First-principles data

## gaseous Ga(CH2Ph)Cl2, name: (benzyl)dichlorogallium
ωB97M-V//ωB97X-D3(BJ) results
Ga 4p share of the extra electron's orbital in the relaxed anion: 30 %
Ga 4s share of the extra electron's orbital in the relaxed anion: 28 %
Cl 3p share of the extra electron's orbital in the relaxed anion: 16 %
C 2p share of the extra electron's orbital in the relaxed anion: 14 %
share of the extra electron's orbital in the relaxed anion that lies outside the free atoms' occupied shells: 8 %
root-mean-square radius of the extra electron's orbital in the relaxed anion: 2.1 Å

## hydrogenated amorphous silicon carbonitride (SiCN:H) with 21% H (modelled as Si46N32C26H28), reaction Si-H + H2O → Si-OH + H2 of one molecule with one Si-H bond, at one 1.49 Å bond picked as typical, with the attacked Si bonded to 1 H, 1 N and 2 C, and the leaving H to 1 Si
PBE0-D3(BJ) on r²SCAN+rVV10 geometries results
remark: the glass is a bond-switching model; this glass's gap and easiest reactions may be those of defects
calculated gap of the cell at Γ (before the molecule comes): 4.64 eV
calculated gap of the cell at Γ (with the molecule beside it, before it reacts): 4.71 eV
calculated gap of the cell at Γ (at the transition state): 4.54 eV
calculated gap of the cell at Γ (in the product): 4.88 eV

## clean (100) facet of TiN, ordered monolayer of the phosphonic acid C4H11O3P (R-PO(OH)2 → RPO3* + H2, R = butyl), 3.2 molecules per nm², 2 per cell
optB88-vdW on rev-vdW-DF2 geometries results
remark: not checked against measurements
reaction energy per molecule (from the uncoated surface and the gas, negative if favourable): -3.72 eV

## bare Si(100) in the p(2×2) buckled-dimer reconstruction, Si atom (in C3H9OSi; bonded to O and 3 C) of reacted SiMe3(OMe) (split into C3H9OSi (on Si) and CH3 (on Si)), coverage 0.85 per nm²
HSE06 ΔSCF on r²SCAN+rVV10 geometries results
remark: not checked against measurements; other products may be lower
core-level Si 2p3/2 binding-energy shift (relative to Si bonded to O and 3 C in gaseous SiMe3(OMe)): -0.38 eV

## Rh (Fm-3m), interstitial P, under 1 bar each of PH3 and H2, if no compound forms
DFT (r2SCAN) results
remark: not checked against measurements
log10 of the solubility in P atoms per host atom (100 °C): -8.8
log10 of the solubility in P atoms per host atom (400 °C): -4.7
log10 of the solubility in P atoms per host atom (800 °C): -2.7

## freestanding (0001)-oriented α-Al2O3 (corundum structure, R-3c) film 8 cation layers thick, indexed on a 4.8 × 4.8 × 13.0 Å cell, with 2 H2O taken up on each face per 20 Å² cell
LDA on r²SCAN+rVV10 geometries results
remark: not checked against measurements
energy relative to the bulk α (corundum, R-3c) phase and free H2O at 0 K: -115.5 meV per cation

## homonuclear pair of neutral zirconium atoms in isolation, lowest electronic state found, relative to the separate atoms
scalar-relativistic ωB97M-V results
remark: not checked against measurements
interaction energy (1.4 Å apart): 29.85 eV
interaction energy (1.5 Å apart): 17.31 eV
interaction energy (1.6 Å apart): 9.240 eV
interaction energy (1.8 Å apart): 1.219 eV
interaction energy (2 Å apart): -1.430 eV
interaction energy (2.2 Å apart): -1.956 eV

## single helium atom on a pristine suspended single-layer 1H-WS2 membrane
r²SCAN+rVV10 results
remark: r2SCAN+rVV10 missed its lab check on the few such cases measured
energy relative to the free gas (at the transition state for passing through): 5.90 eV
adsorption energy (in its physisorption well, negative if bound): -0.011 eV
energy relative to the free gas (in its well within the opening): 5.80 eV
barrier to pass through the sheet from its physisorption well: 5.91 eV
barrier from its well within the opening to the highest point of its way through: 0.098 eV

## surface reaction CH3C(CH)C(CH)CH3* + O* ⟶ CH3C(C)C(CH)CH3* + OH* on the Ru(10-11) slab
rev-vdW-DF2 results
C-H distance in the transition state (breaking bond): 1.31 Å
H-O distance in the transition state (forming bond): 1.41 Å
magnitude of the transition state's imaginary frequency (rigid slab): 1296 cm-1
net Bader charge on the adsorbate in the transition state: -1.43 e
zero-point correction to the forward barrier: -0.14 eV

## intermetallic BaPb (#63), r2SCAN structure, axes c < a < b
DFT (r2SCAN) results
ballistic conductance per area (across the (111) plane): 0.147 ×10¹⁵ S/m²

## a-InGaZnO (In:Ga:Zn = 5:1:3), In atom (bonded to 6 O; 3.58 Å from the defect) at an O vacancy (charge 0; the missing O was bonded to 2 In, 1 Ga and 1 Zn; nearest metals Ga at 1.7 Å, Zn at 1.7 Å, In at 2.5 Å, In at 3.0 Å and Ga at 3.5 Å)
DFT (r2SCAN) results
remark: not checked against measurements; a learned potential made the glass; with the core hole its sign may differ
initial-state In 1s binding-energy shift (relative to its element's mean in the defect-free film): 0.25 eV
initial-state In 1s binding-energy shift (relative to the same atom without the defect): 0.20 eV

## amorphous SiO2 surface with an OH density of 4.1 nm⁻², reaction O-H* + Mo(cht)(CO)3 → O-Mo(CO)3(cht·H)* (Mo(cht)(CO)3 = tricarbonyl(cycloheptatriene)molybdenum) at a full inhibitor layer of acetic acid (bound by AcOH + OH* → C2H3O2* + H2O; 3.4 per nm²), 1.45 nm² cell, gas at 10 Pa
transition-state theory on rev-vdW-DF2//r²SCAN+rVV10 results
remark: not checked against measurements; one patch of a glass that a learned potential made; the slab has a lower form; with estimated vibrations
log10 of the rate constant of the reaction from the adsorbed state in s⁻¹ (250 °C): -4.6

## wurtzite GaN alloyed with Ca and Ta at 33.3% and 16.7% of the cation sites, respectively, stress-free, one quasi-random Ga24Ca16Ta8N48 cell, single domain
r²SCAN+rVV10 results
remark: not checked against measurements
elastic constant C11: 138 GPa
elastic constant C12: 71 GPa
elastic constant C13: 61 GPa
elastic constant C33: 92 GPa
elastic constant C44: 44 GPa

## wurtzite AlN alloyed with Zn and Ti at 4.17% and 4.17% of the cation sites, respectively, stress-free, one quasi-random Al44Zn2Ti2N48 cell
hybrid DFT (HSE06) results
static permittivity perpendicular to c (at fixed strain): 8.16
static permittivity along c (at fixed strain): 9.88

## polar o-phase (Pca21) ZrO2 (001) film with 2 layers of metal ions and vacuum on both sides, polar axis c, with 2 × (O replaced by 2 F) on each face per 27 Å² cell, faces named by its polarization as cut
HSE06 on r²SCAN+rVV10 geometries results
remark: not checked against measurements; the film left that phase as it relaxed, and what it became depends on the search; the k-mesh can miss a band edge
ionisation energy (polarization's positive face): 8.77 eV
ionisation energy (polarization's negative face): 8.77 eV
electron affinity (polarization's positive face): 2.85 eV
electron affinity (polarization's negative face): 2.85 eV
calculated band gap (counting any surface states): 5.92 eV

## monoclinic HfO2 (P21/c), Fe on Hf's site, charge -1, spin 5/2, about C1 symmetry
hybrid DFT (HSE06) results
net spin on all the Fe atoms: 4.31 electrons
net spin on all the Hf atoms: 0.03 electrons
net spin on all the O atoms: 0.66 electrons